Calculated properties

1. rocksalt SrO/BaO (111) superlattice, 2/2 cation-layer stacking, stress-free: r2SCAN+rVV10 (remark: not checked against measurements) energy relative to 0.5 rock-salt SrO + 0.5 rock-salt BaO 45.3 meV per formula unit